With LAK on r2SCAN geometries, we obtain for an O atom (bonded to 3 In and 1 Zn; 2.77 Å from the defect) at an O vacancy with one H 3.1 Å away (charge -1; as H on metal; the missing O was bonded to 4 In; the metals nearest to the vacant site are In at 1.7 Å, In at 1.9 Å, In at 2.2 Å, In at 3.1 Å and In at 3.7 Å) in In-Ga-Zn oxide (amorphous, 10:1:1 metal atomic ratio) (remark: such values missed their lab check; a learned potential made the glass; it may ionize in a larger cell; metals trap two of the electrons, and in HSE06 such forms are almost never as stable as charge +1) a quadrupole coupling C_Q of ¹⁷O of -2.35 MHz.